DFT results

RhPdZnGa [F-43m, No. 216] | r²SCAN | density of states at the Fermi energy 0.46 per eV per atom
Mn3B4 [Immm] | r²SCAN | density of states at the Fermi energy 0.26 per eV per atom
La2Pd3ZnSi4 [P-4m2, No. 115] | r²SCAN | density of states at the Fermi energy 0.34 per eV per atom
vanadium diselenide [C2/m, No. 12] | r2SCAN+rVV10 | density of states at the Fermi energy 0.44 per eV per atom
Mg2Pd5Al [Pbam] | r²SCAN | density of states at the Fermi energy 0.20 per eV per atom
YbAuZn [Pnma, No. 62] | r²SCAN | density of states at the Fermi energy 0.77 per eV per atom
Mo2CoRh5 [Amm2, No. 38] | r²SCAN | density of states at the Fermi energy 0.70 per eV per atom
Hf6BP2 [P-62m, No. 189] | r²SCAN | density of states at the Fermi energy 0.22 per eV per atom
V5Cr6Al [Immm] | r²SCAN | density of states at the Fermi energy 0.74 per eV per atom
Ti6BN3 [P21/m, No. 11] | r²SCAN | density of states at the Fermi energy 0.51 per eV per atom
NdPt2B [P6222, No. 180] | r²SCAN | density of states at the Fermi energy 0.25 per eV per atom
Sc5NiZn4 [P4/mmm, No. 123] | r²SCAN | density of states at the Fermi energy 0.71 per eV per atom